Calculated properties

Cu₂SnGeO₆ (No. 25) by rVV10 (remark: not the ground state; doubtful: the cell and its end members may not have kept one structure) -> mixing energy relative to CuGeO₃ and CuSnO₃ in the Pmma structure 31.22 meV/atom